Simulation summary

ZnInGaO4 [R3m], Fe on In's site, ordered model, neutral, 5 unpaired electrons, 1e20 defects/cm³; r2SCAN + T-matrix and Boltzmann transport (remark: this method missed its lab check; leaves out scattering by the defect's spin or reorientation; the real, disordered material conducts heat much less well); κL (⊥ c, 300 K): 25.8 W/(m K); κL ∥ c at 300 K: 18.9 W/(m K)
MeNH2 adsorbed on hydroxylated monoclinic HfO2(-111), with 2.3 terminal OH and 2.3 bridging OH per nm², coverage 0.76 per nm², intact; r2SCAN+rVV10 (remark: not checked against measurements); Ead (negative values indicate attraction to the surface): -1.59 eV
CoSi2(111) (bare, Si-Co-Si termination), C atom (bonded to 2 H, C and S) of intact adsorbed BuSH, coverage 0.91 per nm²; r2SCAN+rVV10; interatomic distance between bonded C and H atoms: 1.09 Å; interatomic distance between bonded C atoms: 1.52 Å; interatomic distance between bonded C and S atoms: 1.85 Å; z − z(top heavy atom of the adsorbate-free surface): 2.8 Å
gas-phase dissociation IrCp(NCMe) → Ir(NCMe) + Cp, NCMe: acetonitrile; PBE0-D3(BJ)//ωB97X-D3(BJ) (remark: not checked against measurements); bond dissociation energy D_0: 3.50 eV
α-quartz silica, tin-vacancy pair (Sn(Si)–V(O)), net spin 1 μB at charge -1 and 0 μB at charge -2; HSE06 hybrid DFT (remark: the same atoms are lower as another defect; such energies were too low in their lab check); vertical absorption energy for exciting an electron from the defect at charge -2 to the conduction band: 2.03 eV; classical (Franck-Condon) emission energy for radiative hole capture at charge -2: 5.79 eV
hydroxylated α-Al2O3(0001) surface with 15.3 bridging OH groups per nm², Br atom (bonded to Ti; accepting an H bond from O; one of 4 alike) of intact adsorbed TiBr4, coverage 0.73 per nm²; r2SCAN+rVV10; interatomic distance between bonded Br and Ti atoms: 2.49 Å; H···A distance as acceptor A in O–H···A: 2.29 Å; z − z(top heavy atom of the adsorbate-free surface): 2.8 Å
amorphous In-Ga-Zn oxide (In:Ga:Zn = 1:3:2), O atom (bonded to 2 Ga and 1 Zn; 2.58 Å from the defect) at an O vacancy holding two H (charge 0; as two H on metals; the missing O was bonded to 2 In, 1 Ga and 1 Zn; nearest metals In at 1.6 Å, Ga at 1.8 Å, Zn at 2.7 Å, In at 3.3 Å and Ga at 3.8 Å); LAK on r2SCAN geometries (remark: such values missed their lab check; a learned potential made the glass; the structure isn't a minimum in HSE06; includes a lasting rearrangement of the glass); ¹⁷O quadrupole coupling constant (C_Q): 4.53 MHz
lone ruthenium atom on rhodium (111) carrying 25% of a monolayer of chlorine; DFT (PBEsol) (remark: not checked against measurements; a lower route may have been missed; the adatom is metastable, as it's lower once it enters or rearranges the surface; it may sink or react before it hops; functionals disagree on its spin; the added element's arrangement is assumed); hopping diffusion barrier E_hop along the lowest-barrier direction: 0.570 eV
the reaction CHCHCHC* → CCHCHC* + H* on Si-terminated C49-TiSi2(021) (axes a < c < b); rev-vdW-DF2 (remark: this method missed its lab check); barrier height from the adsorbed reactant to the transition state: 0.71 eV
Zr5Sn3C [P63/mcm], r2SCAN structure; r2SCAN + Boltzmann transport with a constant mean free path (remark: not checked against measurements); orbital MR (B ⊥ I, Bλ = 100 T nm, three-axis average): 2.6 %; orbital MR (B ⊥ I, Bλ = 1000 T nm, three-axis average): 57 %; longitudinal orbital MR ratio [ρ(B) − ρ(0)]/ρ(0) at Bℓ = 100 T nm, three-axis mean: 1.3 %; longitudinal orbital MR ratio [ρ(B) − ρ(0)]/ρ(0) at Bℓ = 1000 T nm, three-axis mean: 18 %
wz-AlN:Li,Ta with 12.5% Li and 12.5% Ta as percentages of all cation sites, stress-free, one quasi-random Al36Li6Ta6N48 cell; HSE06 hybrid DFT (remark: the same calculation in r2SCAN+rVV10 missed its lab check); kt²: 10.2 %
Si-for-Hf substitution at a (011)-plane 90° domain wall with head-to-tail polarization in the Pca2_1 phase of Hf0.5Zr0.5O2, a twin that exchanges b and c, by the operation (a,c,b), cations ordered in planes that alternate along a, charge 0, defect at (0, 0, 0) of the non-polar parent's cell, one defect per 75 Å² of wall; LDA on r2SCAN+rVV10 geometries (remark: not checked against measurements); absolute energy difference between the two domains: 0.001 eV
a-InGaZnO (In:Ga:Zn = 2:1:1), Ga atom (bonded to 4 O; 3.25 Å from the defect) at an O vacancy holding one H (charge -1; as H on metal; the missing O was bonded to 1 Ga and 2 Zn; nearest metals Zn at 1.6 Å, Ga at 1.6 Å, Zn at 2.2 Å, Zn at 2.6 Å and In at 3.3 Å); r2SCAN meta-GGA (remark: not checked against measurements; a learned potential made the glass; the structure isn't a minimum in HSE06; it may ionize in a larger cell; metals trap two of the electrons, and in HSE06 such forms are almost never as stable as charge +1; without the cell's charged background, about 0.2 eV higher per unit of positive charge; with the core hole its sign may differ); initial-state Ga 1s core-level binding energy shift relative to the Ga average in the defect-free film: -0.18 eV; Ga 1s binding energy shift in the initial-state approximation, relative to the same atom without the defect: 0.06 eV
β-silicon nitride [P63/m], antimony replacing silicon (Sb(Si)), charge -1; r2SCAN meta-GGA (remark: such values missed their lab check); nitrogen 1s initial-state core-level shift (CLS) in binding energy with respect to the pristine crystal, for the one atom with the lower value among 2 inequivalent types 1.8 Å from the center of the defect: -0.82 eV; N 1s BE(defective) − BE(pristine), initial state only, 2-atom mean for the higher-valued of 2 kinds of site at 1.8 Å from the defect centre: -0.70 eV; N 1s binding energy shift relative to defect-free bulk in the initial-state approximation (single atom 2.6 Å from the defect centre): -2.89 eV; N 1s binding energy shift relative to defect-free bulk in the initial-state approximation (single atom 2.9 Å from the defect centre): 0.04 eV; initial-state Si 2p core-level binding energy shift relative to the pristine crystal, averaged over 2 atoms at 2.9 Å from the defect center (lower value of 2 inequivalent site types at that distance): -0.58 eV; Si 2p BE(defective) − BE(pristine), initial state only, 2-atom mean for the higher-valued of 2 kinds of site at 2.9 Å from the defect centre: -0.44 eV
gas-phase dissociative ionization e⁻ + SiCpCl2 → SiCl2⁺ + Cp + 2 e⁻; CCSD(T)//ωB97X-D3(BJ) (remark: not checked against measurements); thermodynamic threshold (T = 0 K): 10.92 eV
dissociation of adsorbed CH3OH into adsorbed CH3O and H on Mo(111); rev-vdW-DF2; stretched O-H bond length in the TS geometry (bond breaking): 1.31 Å; ν‡ (magnitude of the imaginary frequency, fixed slab): 1363 1/cm; q_ads(TS), net Bader charge: -0.47 e; ΔZPE‡ (forward): -0.20 eV
clean cubic TaN(100) in a distorted geometry, surface Ta atom (bonded to 5 N and H, and to C of the adsorbate; 0.7 Å below the adsorbate-free surface's top heavy atom) beside intact adsorbed SiMe2(NMe2)2, coverage 0.65 per nm²; r2SCAN+rVV10 (remark: the thin slab distorts; the surface is metastable, as it has a lower form; partly dissociated, with a bond stretched by over 18%); d_min(Ta–N): 2.16 Å; longest Ta-N bond distance: 2.34 Å; interatomic distance between bonded Ta and H atoms: 2.27 Å; distance from surface Ta to the bonded C atom of the adsorbate: 2.81 Å
S in the symmetric tilt Σ3(112)/[1-10] GB of fcc Ir, one solute atom per 0.72 nm²; DFT (PBEsol) (remark: only its sign in r2SCAN was checked against measurements); Δ(2γ_int) per solute atom in the Rice-Wang model, solute in the as-cleaved position (negative = embrittling): -2.20 eV
amorphous gallium-zinc oxide (1:1 Ga:Zn), H atom (neighbours Zn at 1.72 Å (which has 5 O), Zn at 1.81 Å (4 O); nearest O at 2.49 and 2.53 Å) with the most spin in its sphere at interstitial H (charge 0; as H on metal; nearest metals Zn at 1.7 Å, Zn at 1.8 Å, Ga at 3.2 Å, Ga at 3.3 Å and Ga at 3.3 Å); HSE06 on r2SCAN geometries (remark: a learned potential made the glass; the structure isn't a minimum in HSE06; this form is never the stable one in HSE06); atomic s spin population ρs in the PAW sphere: 0.228 electrons
gas-phase reaction [Be(OMe)2]2 → 2 Be(OMe)2; a collision-limit estimate on PBE0-D3(BJ) (remark: not checked against measurements); log10 of an upper bound on the high-pressure rate constant in s⁻¹ at 200 °C: -4.1; log10 of an upper bound on the high-pressure rate constant in s⁻¹ at 300 °C: 0.4; log10 of an upper bound on the high-pressure rate constant in s⁻¹ at 400 °C: 3.5
Al (aluminum) [Fm-3m], Si_Al-O_i pair, 108-site supercell, 3.29 Å apart, sharing 2 host neighbours, O beside 4 Al; r2SCAN meta-GGA; change in relaxation volume upon pair formation: -0.1 Å^3; maximum host-atom displacement: 0.16 Å; Si Bader charge: -1.64 e; shortest silicon-aluminum distance: 2.78 Å; distance of the silicon atom from its nominal lattice position: 0.04 Å; O Bader charge: -1.85 e
isolated slab with 8 metal-atom layers built from bulk P42/nmc ZrO2 in the (112) orientation, indexed on a 3.6 × 3.6 × 5.2 Å cell, 2×1 cell, bare; r2SCAN+rVV10 (remark: not checked against measurements; it may have no barrier to the lower form; only metastable; the k-mesh can miss a band edge); two-surface average ionization energy (IE): 6.32 eV; average electron affinity (EA) of the top and bottom surfaces: 2.38 eV; calculated energy gap (counting any surface states): 3.94 eV
zinc-blende SiGe [F-43m], carbon interstitial (C(i)), an ordered alloy, charge +1, C2v symmetry, local vibrational mode: the 2nd highest of 4, mainly a stretch of Ge-C; r2SCAN meta-GGA; Δω_harm (¹²C→¹³C at defect C): -25.0 1/cm
transition state for the gas-phase ligand-exchange reaction SiCl(CH3)3 + AlH3 → SiH(CH3)3 + AlH2Cl, singlet path; ωB97X-D3(BJ); bond-breaking Si···Cl distance: 2.48 Å; Mayer bond order of the breaking Si–Cl bond: 0.49; bond-breaking Al···H distance: 1.65 Å; Mayer bond order of the breaking Al–H bond: 0.50; r_Si–H (forming bond): 1.76 Å; Si–H Mayer bond order (forming bond): 0.41